Formula & System & Method & Remark & Carbon–carbon bond distance (shortest in the defect centre) [Å] & Average B–C bond length over 3 bonds to the defect B [Å] & net spin magnetic moment [Bohr magnetons] \\
\hline
4H-silicon carbide & B-C pair (BSi–CSi), 4H polytype, charge +1, C1 symmetry & r²SCAN & the structure may be metastable in r2SCAN; the structure changed as it relaxed; further local modes may be missing & 1.504 & 1.636 & 0 \\